DFT results

Meep, on r2SCAN gives Ta3Fe3O (Fd-3m) a wire-grid extinction ratio at 365 nm of 34.0 dB and a wire-grid transmittance at 365 nm of 65 %.

r2SCAN+rVV10 gives In3SnO6 (R-3) a bulk modulus of 74 GPa.

r2SCAN+rVV10 gives LaCo4Sn3Sb9 (P1) a density of 8.09 g/cm³, an energy above competing phases of -8 meV/atom and a cohesive energy of 3.80 eV/atom.

DFT (r2SCAN) gives TaNb2VIr4Ge4 (Pm) a largest atomic moment of 1.82 μB, a magnetisation of 0.09 T, a size of the spin polarisation at Fermi level of 8 % and a lead of parallel spins over the best other order of 7 meV per magnetic atom.

hybrid DFT (HSE06) gives Na2BaPdV2O8 (P-1) a theoretical band gap of 3.2 eV.

DFT (r2SCAN) gives Mg2Mn3Mo5N10 (R3m) (temperature: 300) (remark: without scattering by spins) a lattice thermal conductivity in its best direction at 300 K by the Boltzmann equation in r2SCAN of 28.74 W/(m K), a mean lattice thermal conductivity with one isotope of each element at 300 K by the Boltzmann equation in r2SCAN of 24.65 W/(m K), a lattice thermal conductivity along a at 300 K by the Boltzmann equation in r2SCAN of 28.74 W/(m K), a lattice thermal conductivity along b at 300 K by the Boltzmann equation in r2SCAN of 28.74 W/(m K) and a lattice thermal conductivity along c at 300 K by the Boltzmann equation in r2SCAN of 7.34 W/(m K).

a thermal average over PBEsol's bands (fitted to HSE06's) gives copper aluminum sulfide (Pna21) (carriers: electrons) an electrons' conductivity mass on HSE06's bands of 0.248 mₑ.

DFT (r2SCAN) gives Ni2TiTe2 (Pmma) a density of 6.81 g/cm³, an energy above competing phases of 54 meV/atom, a cohesive energy of 4.18 eV/atom and a states at Fermi level of 0.53 per eV per atom.